Computed values

r2SCAN meta-GGA run on RhPdBi2 (space group P-3m1) finished: DOS at the Fermi level = 0.57 per eV per atom
r2SCAN meta-GGA run on Ca4IrIn (space group C2/c) finished: DOS at the Fermi level = 0.39 per eV per atom
r2SCAN meta-GGA run on Y2MgGa (space group P4/mmm) finished: DOS at the Fermi level = 0.50 per eV per atom
r2SCAN meta-GGA run on ZrRhGe (space group Pnma) finished: DOS at the Fermi level = 0.62 per eV per atom
r2SCAN meta-GGA run on MgAlF6 (space group Fm-3m) finished: DOS at the Fermi level = 0.62 per eV per atom
r2SCAN meta-GGA run on Mg8Pd2Sn (space group C2/m) finished: DOS at the Fermi level = 0.32 per eV per atom
r2SCAN meta-GGA run on LiSr3Cd (space group Cmcm) finished: DOS at the Fermi level = 1.03 per eV per atom
r2SCAN meta-GGA run on AgHf2S4 (space group Fd-3m) finished: DOS at the Fermi level = 0.46 per eV per atom
r2SCAN meta-GGA run on CuMn3Cr8S16 (space group R3m) finished: DOS at the Fermi level = 0.24 per eV per atom
r2SCAN meta-GGA run on CuZn7 (space group P-6m2) finished: DOS at the Fermi level = 0.16 per eV per atom
r2SCAN meta-GGA run on Sr2Sc2Sn2O (space group I4/mmm) finished: DOS at the Fermi level = 0.051 per eV per atom
r2SCAN meta-GGA run on ScTiSnN (space group P6_3mc) finished: DOS at the Fermi level = 0.46 per eV per atom